Ni2AuPb (space group No. 225)
functional: PET-OMAD-S (machine-learned potential)
V/N: 15 Å³/atom

rock salt gallium nitride, (110) plane strained biaxially by +1.5%
functional: r²SCAN
strain energy per atom: 7.322 meV/atom
average in-plane normal stress (+ tensile, − compressive): 8.147 GPa

Rb2Ag2ThO4 (space group C2/m)
functional: r2SCAN+D4
hole effective mass mh* harmonically averaged over directions: 1.833 m_e

AgF3 (silver trifluoride) (space group No. 167)
functional: HSE12
remark: doubtful
V/N: 17 Å³/atom

In3GaP2Sb2 (space group No. 12)
functional: r²SCAN
softest optical mode frequency at q = 0 (negative if unstable): -68.44 cm^-1

BeZn2O3 (space group No. 44)
functional: MACE-MPA-0+D3(BJ) (machine-learned potential)
formation energy per atom: -2.0 eV per atom

Ba2CaPbTe4 (space group P2/m)
functional: PBEsol
V/N: 37 Å³/atom

Hf4GaSi (space group No. 97)
functional: HSE06
remark: doubtful: it includes the strain energy of another functional's geometry
formation energy per atom: -0.6 eV per atom